Computed values

compound	case	theory	remark	activation barrier (from the adsorbed state) [eV]
dried amorphous SiO2, with strained, exposed Si and 1.4 free OH per nm²	reaction O-H* + Si2Cl6 → O-Si(SiCl3)Cl2* + HCl (first ligand exchange; SiCl3 = trichlorosilyl), 1.45 nm² cell	r2SCAN+rVV10	this method missed its lab check on barriers; may bind too strongly, as part of the slab is held; one patch of a glass that a learned potential made	0.88